First-principles data

At the HSE06 level, O vacancy decorated with 2 F atoms near the amorphous Al$_{2}$O$_{3}$/amorphous InGaZn$_{4}$O$_{7}$ interface (d$_{int}$ = 6.4 Å (in a-InGaZn$_{4}$O$_{7}$, from interface #1)) (remark: one site in one model; a lower structure may be missing; not checked against measurements) shows an E$_{b}$ (positive = bound) vs. 2 isolated interstitial F atoms 7.0 Å into a-InGaZn$_{4}$O$_{7}$, E$_{F}$ at the VBM of a-InGaZn$_{4}$O$_{7}$ of 1.44 eV and a binding energy relative to 2 separated F interstitials 7.0 Å deep in amorphous InGaZn$_{4}$O$_{7}$ (positive for binding), with the Fermi level at the a-InGaZn$_{4}$O$_{7}$ midgap of 1.44 eV.
At the r²SCAN level, an O atom (bonded to 1 In, 2 Ga and 1 Zn; 2.41 Å from the defect) at an O vacancy holding two H (charge 0; as two H on metals; the missing O was bonded to 2 In, 1 Ga and 1 Zn; nearest metals Zn at 2.1 Å, In at 2.2 Å, Ga at 2.3 Å, In at 2.4 Å and In at 3.3 Å) in a-InGaZnO (In:Ga:Zn = 1:2:1) (remark: such values missed their lab check; a learned potential made the glass; the sign means little, as η is near 1) shows a NQCC C_Q for ¹⁷O of -2.91 MHz and a quadrupolar asymmetry parameter η$_{Q}$ of 1.
At the r²SCAN level, vacancy-mediated migration of potassium in titanium disilicide (TiSi$_{2}$) (Fddd) (Si-site substitutional–vacancy pair, vacancy also on the Si site, a shortest and c longest axis) (remark: not checked against measurements; activation energies built on it missed their lab check) shows an energy barrier for migration parallel to [1-10] of 1.90 eV, an upper bound on the barrier to 3D long-range migration, E$_{m}$ of 1.94 eV and a highest transition-state energy among the impurity hops, referenced to the ground-state impurity–vacancy complex of 1.61 eV.
According to HSE06, Ti on Ga's site with added H near the interface of amorphous HfO2 on amorphous InGaZnO4 (2.9 Å into the amorphous InGaZnO4 from interface 1) (remark: one site in one model; not checked against measurements) has an energy change on passivation, atoms exchanged with H$_{2}$ molecules, Fermi level at midgap of amorphous InGaZnO$_{4}$ (negative if exothermic) of -1.63 eV.
According to r2SCAN+rVV10, the band of the bend of OH bonded to two Zr (the highest in wavenumber of 3 such; 2 modes per cell) at the reacting site before the step O-H* + HfCl4 → O-HfCl3* + HCl on (001) facet of monoclinic ZrO$_{2}$ hydroxylated to 7.5 bridging OH sites per nm² (1.1 nm² per periodic cell) (remark: not checked against measurements) has an IR intensity per cell with the field normal to the surface of 4.0 km/mol.
At the RPBE-D3//r2SCAN+rVV10 level, Zr(NMe2)4 adsorbed on hydroxylated bixbyite In2O3(111), with 3.4 bridging OH per nm² (coverage 0.56 per nm², reacted: ZrC8H25N4 (with H from the surface, on In and O)) (remark: not checked against measurements; other products may be lower) shows a reaction energy for chemisorption from the gas, with reaction at the surface (negative = exothermic) of -2.32 eV.
According to PBEsol ΔSCF on r2SCAN+rVV10 geometries, a C atom (in C6H14N; bonded to 3 H and C; one of 4 alike) of the adsorbed product of the step SiH3* → SiH2* + H* (earlier: SiH3(NiPr2) dissociates at its bond to NiPr2) on bare TiN(100) (coverage 0.86 per nm²) (remark: not checked against measurements; the product may have lower forms; the hole is probably overscreened in this small cell) has an E$_{B}$(C 1s) + Φ(adsorbate-free surface) − E$_{B}$(C 1s, C bonded to 3 H and C in SiH$_{3}$(NiPr$_{2}$) gas) of -2.05 eV.
At the RPBE//r2SCAN+rVV10 level, the etch step (*Ge)2(*GeH)GeCl + HF(g) → (*Ge)2GeClF + *GeH2 (HF breaking the Ge-Ge dimer bond) on Ge(100)(2×1) with two H atoms per dimer (one on each Ge) (A$_{cell}$ = 1.28 nm²) (remark: r2SCAN+rVV10 missed its lab check on barriers) shows an energy barrier from the adsorbed reactants to the transition state of 1.59 eV, a ΔE$_{TS}$ vs. isolated reactants of 1.48 eV and a back-reaction barrier of 1.38 eV.
At the ωB97X-D3(BJ) level, an intermediate of the gas-phase silylation Ta((CH3)3CN)(N(CH3)2)3 + SiHCl3 → Ta((CH3)3CN)(N(CH3)2)2(SiCl3) + HN(CH3)2 (singlet, whose only reacting bonds are the old Ta-N and the new H-N) shows an entropy difference ΔS vs. free reactants (298 K, 1 bar) of -194.7 J/(mol K), a Ta···Cl separation in the shorter of the additional bonds joining the reactants of 2.68 Å, a Ta–Cl Mayer bond order (shorter extra bond linking the reactants) of 0.41, a length of the longer additional bond between the reactants (Ta-Cl) of 2.80 Å, a bond order (Mayer) of the longer extra tantalum–chlorine bond joining the two reactants of 0.37 and a q$_{Hirshfeld}$ (first reactant fragment) of 0.12 e.
At the r2SCAN ΔSCF on r2SCAN+rVV10 geometries level, a C atom (in CH3; bonded to 3 H, and to Ga of the surface) of reacted AlMe2Cl (split into CH3AlCl (on Ga and N) and CH3 (on Ga)) on clean GaN(10-10) slab (θ = 1.01 nm⁻²) (remark: its lab check passed, but had no case like this; other products may be lower) shows an E$_{B}$(C 1s) (adsorbate-free surface E$_{vac}$ = 0, calibrated to one experimental line) of 288.08 eV.
At the HSE06+rVV10 on r2SCAN+rVV10 geometries level, single Re atom on suspended single-layer 1H-MoSe$_{2}$ with one V_Se in the top face (adsorbed from above, 80-atom sheet supercell) shows a top filled electronic level, measured from the vacuum level on the side where the atom sits of -5.62 eV and a lowest unoccupied eigenvalue aligned to the electrostatic vacuum potential on the atom's side of -3.82 eV.
According to HSE06 ΔSCF on r2SCAN+rVV10 geometries, an F atom (bonded to 2 Hf of the surface; F-surface Hf 2.11 to 2.14 Å) of the adsorbed product of the step WF5* → WF4* + F* (earlier: WF6 dissociates at its bond to F) on bare monoclinic HfO2(-111) (coverage 0.76 per nm²) (remark: not checked against measurements; the product may have lower forms) has a F 1s binding energy minus that of F bonded to W in gaseous WF$_{6}$ of -3.07 eV.
According to LC-ωPBE-D3(BJ)/SMD//B3LYP-D4, the aqueous cleavage of the Nb-O bond of NbO(OH)2-ONbO(OH)2 (a cluster model of Nb2O5) by acid hydrolysis with H3O⁺ (3 further explicit waters, etchant at 1 mol/L, hydrolysis) (remark: this method missed its lab check; the change with temperature is unreliable; the metal has fewer neighbors than in many solids, so may react far more easily than its film; the metal may hold too few waters; ωB97M-V's barriers on metals are below measured ones; forms with a further bridge, which can be much lower, were left out) has a log10 of the pseudo-first-order Eyring rate constant per bond in s⁻¹ at 80 °C and 1 mol/L etchant of 8.8 and a log10 of the pseudo-first-order Eyring rate constant per bond in s⁻¹ at 160 °C and 1 mol/L etchant of 8.6.
According to r²SCAN, copper substituted on an Mo site at the coincidence interface of tetragonal MoSi$_{2}$(110) with titanium(0001) (area per solute 0.71 nm², surface cell ratio 4:9, relative rotation 0.1°, residual Ti strain 2.8% / 2.5%) (remark: not checked against measurements; an idealized interface, with no sites tried inside the Ti; the conductor would break within itself first) has an E$_{FS}$^seg, bulk MoSi$_{2}$ substitutional site to MoSi$_{2}$ fracture surface (negative if bound) of -3.03 eV.
According to TASK on r2SCAN geometries, Ia-3 In$_{2}$O$_{3}$ with 9.5×10²⁰ As atoms/cm³ occupying 3.12% of the In positions (neutral dopants periodically arranged on sites of symmetry 1 with 6-fold oxygen coordination, undoped lattice constants from r2SCAN, SOC omitted) (remark: not checked against measurements; another form is close in energy, and other methods may prefer it) has a v$_{doped}$/v$_{undoped}$ (conduction band velocity, supercell folding corrected, at the filling level for one electron per dopant) of 0.95, a Bloch spectral weight of the unfolded CB where E$_{F}$ would lie if each dopant donated one electron of 89 %, an As contribution to the conduction band at the energy reached by filling it with one electron per dopant of 1.4 % and a projected weight of the undoped conduction band on the atom to be replaced, at the level one electron per dopant would reach of 1.7 %.
At the LAK on r2SCAN geometries level, an O atom (bonded to 1 Ga and 3 Zn; 3.91 Å from the defect) at interstitial H (charge +1; as a hydroxyl; nearest metals Ga at 2.4 Å, Ga at 2.5 Å, Zn at 2.8 Å, In at 3.4 Å and Zn at 3.5 Å) in amorphous In-Ga-Zn oxide (In:Ga:Zn = 1:3:6) (remark: such values missed their lab check; a learned potential made the glass) shows a NQCC C_Q for ¹⁷O of 2.82 MHz.
At the r²SCAN level, an In atom (with a share of the trapped electrons; neighbours O at 2.19, 2.23, 2.25, 2.36 and 2.62 Å; nearest metal Zn at 2.95 Å; 1.92 Å from the defect) at an O vacancy (charge 0; the missing O was bonded to 1 In and 3 Zn; nearest metals In at 1.9 Å, Zn at 2.0 Å, Zn at 2.3 Å, Zn at 2.4 Å and In at 2.9 Å) in amorphous In-Zn oxide (In:Zn = 1:1) (remark: such values missed their lab check, which had only other elements; a learned potential made the glass; it may ionize in a larger cell) shows a ¹¹⁵In C_Q of -100 MHz and a quadrupolar asymmetry parameter η$_{Q}$ of 0.80.
According to ωB97M-V/SMD//B3LYP-D4 with 12 explicit outer waters, [Te(C$_{3}$H$_{2}$O$_{4}$)(OH)$_{5}$]⁻ = [TeO(C$_{3}$H$_{2}$O$_{4}$)(OH)$_{4}$]²⁻ + H⁺ (aqueous) (ligand, in any protonation state: malonate) (remark: this method missed its lab check; the method's mean absolute error on like measurements is 1.6 log units) has a pK_a at 25 °C of 6.1 and a standard Gibbs energy of reaction (Δ$_{r}$G°) at 25 °C of 35.0 kJ/mol.
According to PBEsol at r2SCAN's lattice, a gallium–hydrogen defect pair ($\mathrm{Ga_{As}}$–$\mathrm{H_{i}}$) in zinc-blende gallium(III) arsenide (charge -1, Cs symmetry, local vibrational mode: the highest of 3, an asymmetric Ga-H-Ga stretch) (remark: the cell may be too small; rough, as the stretch pulls hard on its neighbours) has an ω$_{harm}$ (64-site cell, 1 k-point) of 1633 cm-1.
At the LAK on r2SCAN geometries level, a Ga atom (with a share of the trapped electrons; neighbours O at 1.93, 2.01, 2.01 and 2.08 Å; nearest metal Ga at 2.65 Å; 1.6 Å from the defect) at an O vacancy (charge 0; the missing O was bonded to 2 Ga and 2 Zn; nearest metals Ga at 1.5 Å, Ga at 1.6 Å, Zn at 2.5 Å, Zn at 2.8 Å and Zn at 3.3 Å) in amorphous In-Ga-Zn oxide (In:Ga:Zn = 1:1:4) (remark: such values missed their lab check; a learned potential made the glass; includes a lasting rearrangement of the glass; the sign means little, as η is near 1) shows a NQCC C_Q for Ga-71 of -8.5 MHz and a quadrupolar asymmetry parameter η$_{Q}$ of 0.81.
At the PBEsol ΔSCF on r2SCAN+rVV10 geometries level, an S atom (in F3S; bonded to 3 F, and to O of the surface) of reacted SF4 (split into F3S (on O) and F (on Al)) on clean (0001) face of Al$_{2}$O$_{3}$ in the alpha phase (θ = 0.73 nm⁻²) (remark: not checked against measurements; other products may be lower; less sure, as electrons probably drifted into a level that the hole pulls down) shows a S 2p3/2 core-level shift with respect to S bound to 4 F atoms in gaseous SF$_{4}$ of -2.51 eV.
According to PBEsol on r2SCAN geometries, one impact of a neutral 25 eV O atom on amorphous SiO$_{2}$ surface with a free OH density of 1.4 nm⁻² (0 K slab, normal-incidence trajectory whose line lies 0.34 Å from O 0.6 Å under the top and 1.46 Å from Si 1.2 Å under the top, taken at the projectile's force maximum) (remark: not checked against measurements; one trajectory, not a mean; a learned potential made the glass) has a potential energy V (zero for the slab at rest with the projectile far away) of 9.70 eV.
At the PBEsol on HSE06 geometries level, a Si dangling bond (backed by three Si, a model of the Pb1 centre) with B in place of the Si (charge 0; 1.1 Å into the Si from the interface; nearest its centre are B at 0.0 Å, Si at 2.0 Å and Si at 2.0 Å) in a stack of SiO2 on Si(001) (remark: atoms' shifts narrowly missed their lab check; one small model of the interface) shows a mean initial-state Si 2p core-electron binding energy shift (ΔCEBE) induced by the defect on 2 atoms lying 2.0 Å from its centre of 0.06 eV, a change in initial-state Si 2p binding energy caused by the defect at one atom 2.1 Å from its centre of -0.18 eV, a mean initial-state O 1s core-electron binding energy shift (ΔCEBE) induced by the defect on 2 atoms lying 3.1 Å from its centre of -0.16 eV, an initial-state Si 2p core-level shift (CLS) in binding energy due to the defect for a single atom at 3.2 Å from its centre (lower in value of 2 inequivalent sites there) of 0.04 eV, a defect-induced Si 2p core-level binding energy shift (initial-state approximation, single atom at 3.2 Å from the defect centre, higher-valued of 2 groups there) of 0.10 eV and a change in initial-state O 1s binding energy caused by the defect at one atom 3.3 Å from its centre of -0.13 eV.
According to optB86b-vdW on r2SCAN geometries, vacancy-mediated migration of magnesium in Ti$_{2}$AlC (P6$_{3}$/mmc) (Al-site substitutional–vacancy pair, vacancy also on the Al site) (remark: not checked against measurements; activation energies built on it missed their lab check) has a migration energy in the (001) plane of 0.80 eV and a highest transition-state energy among the impurity hops, referenced to the ground-state impurity–vacancy complex of 0.74 eV.